Calculated properties

Calculations on Ge on Si's site next to Si on N's site in β-Si3N4 (P63/m) (charge +3, Cs symmetry) with HSE06 at r²SCAN's lattice yield a defect bond length d_Si-N (shortest) of 1.662 Å.
With r²SCAN+rVV10//rev-vdW-DF2, we obtain for AlClF₂ on the Al/Ir-terminated (110) surface of IrAl (remark: the same calculation in rev-vdW-DF2 missed its lab check on binding energies) a Gibbs adsorption energy within the harmonic approximation at 200 °C and 10 Pa of -1.12 eV, a Gibbs adsorption energy within the harmonic approximation at 300 °C and 10 Pa of -0.85 eV and a Gibbs adsorption energy within the harmonic approximation at 400 °C and 10 Pa of -0.59 eV.
With rev-vdW-DF2//r²SCAN+rVV10, we obtain for the etch step (*O)2SiF2 + HBr(g) → (*O)SiBrF2 + *OH (HBr breaking the Si-O back bond; once the site has reacted with 1 HF) on α-cristobalite SiO2(101) with 4.9 single silanols per nm² (1.63 nm² cell) (remark: r2SCAN+rVV10 missed its lab check on barriers) an E(TS) − E(adsorbed reactants) of 1.45 eV, a saddle-point energy relative to the separated-reactant asymptote of 1.05 eV and a backward activation energy Ea,b of 0.80 eV.
With HSE06 hybrid DFT, we obtain for the vacancy-vacancy pair (V(O)–V(O)) in alpha-Al₂O₃ (#167) (charge +1, spin 1/2, about Ci symmetry, nucleus: O with 4 Al at 1.85 to 2.00 Å, 1.95 Å from the atom with the most spin, mean of 2 alike) a principal component of A(¹⁷O) with the smallest absolute value of -18.3 MHz, a principal component of A(¹⁷O) with the second-largest magnitude of -18.4 MHz, an oxygen-17 hyperfine interaction tensor eigenvalue farthest from zero of -28.9 MHz and a core-polarisation term of the isotropic ¹⁷O HFCC of 2.42 MHz.
With HSE06 on r²SCAN geometries, we obtain for an O atom (of a hydroxyl; neighbours Ga at 1.93 Å (which has 4 O), Ga at 2.05 Å (5 O), In at 2.57 Å (5 O); H at 0.982 Å; 0.98 Å from the defect) at interstitial H (charge +1; as a hydroxyl; nearest metals Ga at 2.3 Å, Ga at 2.5 Å, In at 3.2 Å, Ga at 3.4 Å and In at 3.5 Å) in amorphous InGaZnO4 (cooled at 270 K/ps) (remark: such values missed their lab check; a learned potential made the glass; includes a lasting rearrangement of the glass; the sign means little, as η is near 1) a ¹⁷O QCC (C_Q) of 5.64 MHz and an asymmetry parameter η of the electric field gradient tensor of 0.89.
Calculations on a C atom (in C5HF6O2, which has no bond to the surface; bonded to 3 F and C; one of 2 alike) of reacted hexafluoroacetylacetone (enol) (split into C5HF6O2 (with no bond to the surface) and H (on N)) on amorphous Si2N2O with 1.7 NH2, 3.4 OH and 3.4 NH per nm² (coverage 0.85 per nm²) with r²SCAN on r²SCAN+rVV10 geometries (remark: one small patch, and a learned potential made the glass; the surface is metastable, as it has a lower form; other products may be lower) yield a Bader charge on C in the ground state of 1.83 e, a Q_Bader of C (final state, incl. core-hole charge) of 0.89 e, an adsorbate Bader electron gain in the core-hole state (overstates charge transfer) of 0.07 and a max–min spread in initial-state C 1s chemical shifts among like atoms of 0.13 eV.
With r2SCAN meta-GGA, we obtain for an O atom (bonded to 2 In and 2 Zn; 3.53 Å from the defect) at interstitial H (charge +1; as a hydroxyl; nearest metals In at 2.3 Å, In at 2.6 Å, Zn at 2.6 Å, In at 2.6 Å and In at 2.8 Å) in amorphous 4:1:1 indium-gallium-zinc oxide (remark: not checked against measurements; a learned potential made the glass; without the cell's charged background, about 0.2 eV higher per unit of positive charge; with the core hole its sign may differ) an initial-state O 1s binding energy relative to the average for oxygen in the defect-free film of 0.54 eV and an initial-state ΔBE(O 1s) vs. the same atom without the defect of 0.21 eV.
Calculations on AlClF₂_ads → AlF₂_ads + Cl_ads on aluminum-terminated RuAl(100) with harmonic transition-state theory on optB88-vdW//rev-vdW-DF2 (remark: the same calculation in rev-vdW-DF2 missed its lab check on barriers) yield a 200 °C forward rate constant, log10(k/s⁻¹) of 4.4, a 300 °C forward rate constant, log10(k/s⁻¹) of 5.9, a 400 °C forward rate constant, log10(k/s⁻¹) of 7.0, a log10 of the backward rate constant in site⁻¹ s⁻¹ at 300 °C and unit coverages of 9.4 and a reactive sticking coefficient at 300 °C (log10) of 0.0.
Calculations on an ordered alloy with Ca on 1 of 8 Al sites in AlN (P63mc) (wurtzite structure, neutral Al7CaN8 cell of symmetry Cm, in tension along [0001], other stresses relaxed) with r2SCAN meta-GGA (remark: the cell distorts with no load, and only one orientation of that was followed; on a k-mesh that may miss the band edges) yield a computed bandgap between the highest occupied and lowest unoccupied states when strained 0% in tension (zero if the guest species contributes free carriers) of 0.75 eV, a computed bandgap between the highest occupied and lowest unoccupied states when strained 1% in tension (zero if the guest species contributes free carriers) of 0.75 eV, a computed bandgap between the highest occupied and lowest unoccupied states when strained 2.5% in tension (zero if the guest species contributes free carriers) of 0.74 eV, a computed bandgap between the highest occupied and lowest unoccupied states when strained 5% in tension (zero if the guest species contributes free carriers) of 0.73 eV, a computed bandgap between the highest occupied and lowest unoccupied states when strained 7.5% in tension (zero if the guest species contributes free carriers) of 0.69 eV and a computed bandgap between the highest occupied and lowest unoccupied states when strained 10% in tension (zero if the guest species contributes free carriers) of 0.66 eV.
With rev-vdW-DF2, we obtain for Zn lattice-matched in-plane to an Al(100) substrate (remark: the same calculation in r2SCAN+rVV10 missed its lab check on wetting) an energy per atom to add ML 1, referenced to strain-free bulk metal (negative if wetting) of 0.00 eV, an energy per atom to add ML 2, referenced to strain-free bulk metal of 0.05 eV, an energy per atom to add ML 3, referenced to strain-free bulk metal of 0.02 eV, a formation energy of the first monolayer per unit area, from the bulk metal and the bare substrate of -0.01 J m-2, an Eb per atom at 1 ML vs. free atoms (positive = bound) of 1.11 eV and an overlayer-to-subsurface energy difference per atom, E_sub − E_surf, for the first ML capped by one substrate layer of 0.05 eV.
Calculations on an isolated pair of neutral C and Na atoms (lowest electronic state found, relative to the separate atoms) with scalar-relativistic LDA (remark: not checked against measurements) yield an energy relative to the separated atoms at R = 1.3 Å of 5.596 eV, an energy relative to the separated atoms at R = 1.4 Å of 3.363 eV, an energy relative to the separated atoms at R = 1.5 Å of 1.409 eV, an energy relative to the separated atoms at R = 1.6 Å of -0.011 eV, an energy relative to the separated atoms at R = 1.8 Å of -1.659 eV and an energy relative to the separated atoms at R = 2 Å of -2.323 eV.
With harmonic transition-state theory on rev-vdW-DF2, we obtain for the CHCHCHC(C)CH* → CHCHCH* + CHCC* step on the Ni-terminated (100) facet of δ-Ni₂Si, indexed with b < a < c (remark: this method missed its lab check on barriers) a 200 °C forward rate constant, log10(k/s⁻¹) of -1.7, a 300 °C forward rate constant, log10(k/s⁻¹) of 1.0, a 400 °C forward rate constant, log10(k/s⁻¹) of 2.9 and a log10 of the backward rate constant in site⁻¹ s⁻¹ at 300 °C and unit coverages of 2.7.
Calculations on molybdenum cluster (n = 5) on a bare RuO₂(110) substrate (lowest flat-lying form) with DFT (PBEsol) (remark: the slab's magnetism may be an artefact) yield a shortest intracluster Mo–Mo distance of 2.29 Å, a minimum distance to surface O atoms of 1.86 Å, a cluster net charge from Bader analysis of 5.27 e, a sum of the Hirshfeld spin moments of the cluster atoms of 0.0 Bohr magnetons and an adhesion energy from a single-point free-cluster reference at the supported geometry (positive if bound) of 21.52 eV.
Calculations on polar orthorhombic (Pca21) Hf0.5Zr0.5O2 with Gd on 6.25% of the cation sites and Ta on 6.25% of the cation sites (stress-free, one quasi-random Hf14Zr14Gd2Ta2O64 cell, uniform polarization reversal with the polar and spacer layers swapping roles) with DFT (PBEsol) (remark: not checked against measurements) yield a ΔE between final and initial polarization states, E_final − E_initial, with dopants kept on their original sites of -2.8 meV per formula unit and a spontaneous polarization Ps (half the switched charge along c) of 53.8 μC/cm².
Calculations on the initial uptake of MoO2Cl2 after the inhibitor butylphosphonic acid (100 Pa; a full layer wherever it stays) on clean Mo(110) compared with amorphous SiO₂ with an OH density of 4.1 nm⁻² (precursor at 10 Pa) with transition-state theory on rev-vdW-DF2//r²SCAN+rVV10 (no better than guessing on published processes) (remark: this method missed its lab check on sticking probabilities; first steps on ideal surfaces, not a film's selectivity; one patch of a glass that a learned potential made; the slab has a lower form; this approach missed its lab check on selectivity) yield a log10 of the uptake selectivity for Mo(110) over SiO₂ (ratio of rates) at 250 °C of -26.2.
Calculations on the etch step (*Ge)3GeCl + H2O(g) → (*Ge)3Ge(OH) + HCl(g) (H2O replacing Cl) on Cl-Ge(111) surface with each top Ge atom singly terminated (1.25 nm² cell) with HSE06-D3(BJ)//r²SCAN+rVV10 with a ωB97M-V cluster correction (remark: not checked against measurements) yield an initial-state adsorption energy Ead (negative for binding) of -0.11 eV, an overall reaction energy (isolated reactants to isolated products) of 0.57 eV, a ΔE (separated reactants → adsorbed products) of 0.32 eV and an energy required to desorb the volatile reaction product of 0.25 eV.